Calculated properties

With optB88-vdW, we obtain for a two-dimensional structure of Ag₂CrBr₆ (R3̄) (1-layer) (remark: doubtful: the smearing may have much effect on the result) a net magnetic moment μ of 0.30 μ_B/atom.
With optPBE-vdW, we obtain for the point defect Si_Al in AuAl (I4/mcm) (1 of 16 replaced) (remark: doubtful: it includes the strain energy of another functional's geometry) a substitutional energy of 0.79 eV.
Calculations on Ga₇N₃Sb₄ (R3) with HSE06 yield a mean atomic volume of 19.5 Å³ per atom.
Calculations on a neutral In vacancy (site 2 of 2) in In2GaSb3 (P21) (24-atom cell, from the pure elements) with PBEsol+D3 (remark: doubtful: it includes the strain energy of another functional's geometry) yield a ΔE_f of 2.42 eV.
With r²SCAN-L, we obtain for Ru substituting for Fe (next to 8 Co and 6 Fe) in Fe6Co5Pt (P-3m1) (1 in 18) (remark: doubtful: it includes the strain energy of another functional's geometry) a substitutional energy of 0.69 eV.
Calculations on the neutral point defect Va_Mo (site 6 of 6) in HfVMo₁₄ (Cmmm) (periodic cell with 32 atoms) with r2SCAN yield a mean radial displacement of the defect's first coordination shell (positive outward) of -0.017 Å and a largest atomic shift in the host crystal of 0.182 Å.
Calculations on ordered TaMo₀.₅W₀.₅N (P4mm) with r2SCAN yield a density of 14.91 g/cm³, an average distance from each atom to its closest neighbor of 2.197 Å, an avg. NN distance (Mo) of 2.190 Å and an avg. NN distance (W) of 2.195 Å.
Calculations on the neutral point defect Vac_O (site 1 of 3) in calcium metaniobate (CaNb₂O₆) (C2/m) (36-atom supercell, referenced to the pure elements) with PBEsol yield a ΔE_f of 6.15 eV.
With HSE06, we obtain for a (112̄0)-oriented film of Pt₂Ag (approx. thickness: 12 Å, orientation: {110} (parent cubic basis), substitution: Au for outermost Ag) a work function φ of 5.21 eV.
Calculations on a LiTaO₂(112̄0) slab (P6₃/mmc) (5.8 Å thick film) with r2SCAN (remark: doubtful: the gap is so narrow that the bands may be crossed or inverted) yield a calculated band gap E_g of 0.03 eV.
Calculations on Fe12Ir2AlSn (P2/m) with PBEsol yield an electronic density of states near the Fermi level (within about 0.4 eV) of 0.846 states/eV per atom, an electron spin polarization in an energy window around E_F of -20.87 %, an isotropic shear modulus μ (Hill approximation) of 76.67 GPa, a Hill-averaged Young's modulus of 204.0 GPa, a max. atomic spin moment m_s of 2.545 Bohr magnetons and an E_mix (ref. Fe₆IrAl and Fe₆IrSn, both R3̄m) of 2.127 meV atom⁻¹.
With HISS, we obtain for a TiNiSb(1 1 0) slab (F4̄3m) (10.4 Å thick film) (remark: doubtful: it includes the strain energy of another functional's geometry) a surface energy per unit area of 1.26 J/m2.
Calculations on the neutral point defect Gaᵢ in SrGa₂B₂O₇ (Cmcm) (periodic cell with 48 atoms) with r2SCAN yield a calculated width of the largest electronic gap close to E_F of 2.041 eV and a calculated HOMO-LUMO gap of 0.852 eV.
Calculations on Au substituting for Cu in Pd3CuGa2 (C2/c) (1 in 4) with r2SCAN yield a lattice parameter along the a axis of 7.338 Å, a length of lattice vector b of 13.24 Å, a lattice parameter c of 5.167 Å, a mean dopant-site bond length (CN = 12) of 2.763 Å and a change in cell volume per atom of 1.913 %.
With rMS-RPBEl, we obtain for a two-dimensional structure of TiMo₂S₃Se₃ (Cm) (1-layer) (remark: doubtful: it includes the strain energy of another functional's geometry) a ΔH_f of -0.77 eV/atom.
With HISS, we obtain for C₂N₂H₅Cl (Cmc2₁) (remark: doubtful) a hole effective mass (harmonic mean over directions) of 6.445 m0.
With HSE06, we obtain for an ordered Hg₀.₅Zn₀.₅Se₀.₅Te₀.₅(1 0 0) slab (Pmn2₁) (8.5 Å thick film) (remark: doubtful: this k-mesh is coarse for a metal) a valence band maximum below the vacuum level of 5.75 eV.
With PBEsol, we obtain for Rb₂CdZn₂S₄ (C2/m) an average electron effective mass of 0.24 m0.
Calculations on the point defect Ag_Mg (8-fold site) in Mg₄Sc₅Au (P4/mmm) (1 of 16 replaced) with WC (remark: doubtful: it includes the strain energy of another functional's geometry) yield a substitutional energy of -0.43 eV.
With r2SCAN, we obtain for LiZnSc₄Ni₂ (P4/mmm) an electronic density of states near the Fermi level (within about 0.4 eV) of 0.685 states/eV per atom and an E_mix (ref. LiSc₂Ni and ZnSc₂Ni, both P4/mmm) of -14.22 meV atom⁻¹.
With r2SCAN, we obtain for the (11-20) surface of GeSi5C2 (P3m1) (5.0 Å film) a surface energy per unit area of 0.97 J/m2.
Calculations on the neutral point defect Vac_W in WTiSiGe₃ (C2) (36-atom supercell, referenced to the pure elements) with HSE06 (remark: doubtful: it includes the strain energy of another functional's geometry) yield a ΔE_f of 1.61 eV.
Calculations on ordered Sn₀.₅Si₀.₃₇₅Ge₀.₁₂₅ (P3m1) with GFN1-xTB (tight binding) yield a longitudinal sound speed in the polycrystalline material of 4.549 km/s, a transverse elastic wave velocity in the polycrystal of 2.164 km/s and an elastic Debye temperature θ_D of 240.1 K.
With HSE06, we obtain for K₂VBr₆ (C2/m) a lattice parameter along the a axis of 12.57 Å, a length of lattice vector b of 7.558 Å, a lattice parameter c of 7.666 Å, a density of 3.490 g/cm³, an average distance from each atom to its closest neighbor of 2.683 Å and a β (conventional cell) of 127.3 deg.
Calculations on Cs₂CuAs (Cmcm) with PET-MAD-S 1.6 (machine-learned potential) yield an isotropic shear modulus μ (Hill approximation) of 6.88 GPa, a Hill-averaged Young's modulus of 18.15 GPa, a max. Γ phonon freq. (computed cell) of 251.2 cm^-1, a polycrystalline Poisson's ratio ν (Hill average) of 0.320, a longitudinal sound speed in the polycrystalline material of 2.329 km/s and a transverse elastic wave velocity in the polycrystal of 1.199 km/s.
With r2SCAN, we obtain for the point defect Bi_Sn in La₂SnO₅ (Pbam) (1 of 4 replaced) a total spin magnetic moment of the cell of 0.980 Bohr magnetons and a max. atomic spin moment m_s of 0.140 Bohr magnetons.
With PBEsol, we obtain for the (010) surface of BaAgSbSe3 (P21/m) (10.6 Å film) an average distance from each atom to its closest neighbor of 2.698 Å, a film thickness measured between the outermost atomic centers of 8.940 Å and a min. internuclear distance of 2.540 Å.
With r²SCAN+SOC, we obtain for the neutral point defect Vac_Ag in BaMg₂AgSi (I4mm) (25-atom supercell, referenced to the pure elements) (remark: doubtful: it includes the strain energy of another functional's geometry) a ΔE_f of 0.96 eV.
Calculations on Sc₄Sn₂N (I4/mmm) with PBEsol yield a calculated band gap E_g of 0.00 eV.
Calculations on a (112̄0)-oriented film of TiAuAl (~9 Å thick, outermost Al replaced by In) with HSE06 yield an electronic density of states near the Fermi level (within about 0.2 eV) of 0.673 states/eV per atom.
Calculations on a (112̄0)-oriented surface of magnesium carbodiimide (MgCN₂) (P6₃/mmc) (6.5 Å thick film) with SCAN+rVV10 (remark: doubtful: it includes the strain energy of another functional's geometry) yield a surface energy per unit area of 0.91 J/m2.
With vdW-DF3-opt2, we obtain for C14 Laves phase KAg₂ an electronic density of states near the Fermi level (within about 0.4 eV) of 0.271 states/eV per atom.